Simulation summary

bare copper(111) versus amorphous HfO2, OH coverage 6.7 nm⁻², initial uptake of bis(cyclopentadienyl)dimethylhafnium after the inhibitor bis(dimethylamino)dimethylsilane (100 Pa; a full layer wherever it stays), precursor pressure at the surface 10 Pa
functional: transition-state theory on optB88-vdW//r2SCAN+rVV10 (no better than guessing on published processes)
remark: r2SCAN+rVV10 missed its lab check on sticking probabilities; first steps on ideal surfaces, not a film's selectivity; one patch of a glass that a learned potential made; the limits are for a further step that takes 1 s or no time; this approach missed its lab check on selectivity; uptake on Cu(111) may be too high; uptake on HfO2 is rough
lower bound on the uptake rate on Cu(111) relative to that on HfO2 at 150 °C, as log10: 9.5
lower bound on the uptake rate on Cu(111) relative to that on HfO2 at 250 °C, as log10: 7.6
lower bound on the uptake rate on Cu(111) relative to that on HfO2 at 350 °C, as log10: 6.5
upper limit of log10 of the uptake rate on Cu(111) over that on HfO2 at 150 °C: 15.3
upper limit of log10 of the uptake rate on Cu(111) over that on HfO2 at 250 °C: 12.5
upper limit of log10 of the uptake rate on Cu(111) over that on HfO2 at 350 °C: 10.6